Calculated properties

| Compound | Symmetry | System | Method | Remark | Result | experimental value |
|---|---|---|---|---|---|---|
| AlGaIn2N4 | Pm | - | DFT (LDA) | - | m_e* 0.10 m_e | - |
| Cu | - | - | DFT-PBE | - | density of states N(E) averaged over approximately E_F ± 0.2 eV 0.304 states/eV per atom; mean Fermi speed 10.91 10⁵ m/s; VRH shear modulus G 50.56 GPa; aggregate Young's modulus Y (VRH) 135.3 GPa; stiffness matrix element C11 173.8 GPa; stiffness matrix element C12 121.7 GPa | shear modulus = 48 GPa (bulk), Young's modulus = 129.8 GPa (isotropic), C11 = 168 GPa (single crystal, 300 K), C12 = 121.4 GPa (A1, single crystal, 298 K, adiabatic) |
| 1T-PtSe2 | - | -2% biaxial strain in the (0001) plane | DFT (LDA) | - | density of states N(E) averaged over approximately E_F ± 0.2 eV 0.267 states/eV per atom | - |
| AlInCdO4 | Imma | +3.38% shear strain between [001] and [100] | SevenNet-l3i5 (machine-learned potential) | - | strain energy E_s 3.423 meV/atom; shearing stress (τ) 2.584 GPa | - |
| In2O3 | Pbca | +2.25% shear strain between [100] and [001] | r2SCAN+D3(BJ)-ATM | doubtful | hole effective mass (harmonic mean over directions) 2.488 m_e | - |
| PbSn2Si5 | Cm | - | DFT-PBE | - | ΔH_f 0.24 eV atom⁻¹ | - |
| ZrCrAgTe4 | P2/m | - | DFT-r2SCAN | - | net magnetic moment μ 0.43 μB/atom | - |
| BiAuInAg9 | P3m1 | - | DFT-PBE | - | D_calc 10.71 g/cm³; ⟨d_NN⟩ 2.937 Å; unit-cell edge length a 6.030 Å; unit-cell parameter c 7.344 Å; mean distance between the gold site and the 12 closest atoms 2.977 Å | - |
| ZrHfO4 | Pmmn | +1.6% uniaxial strain along [001] | DFT-PBE | - | computed bandgap 4.24 eV | - |
| Mg3Al | Pm-3m | - | PBE+U | - | density of states N(E) averaged over approximately E_F ± 0.2 eV 0.408 states/eV per atom; mean Fermi speed 10.25 10⁵ m/s; VRH shear modulus G 23.61 GPa; aggregate Young's modulus Y (VRH) 60.10 GPa; stiffness matrix element C11 70.86 GPa; stiffness matrix element C12 30.64 GPa | - |
| InGaPI | P4mm | - | DFT (LDA) | - | density of states N(E) averaged over approximately E_F ± 0.2 eV 0.398 states/eV per atom; mean Fermi speed 7.145 10⁵ m/s | - |
| NiPtGe | P63/mmc | - | rev-vdW-DF2 | - | density of states N(E) averaged over approximately E_F ± 0.2 eV 0.599 states/eV per atom | - |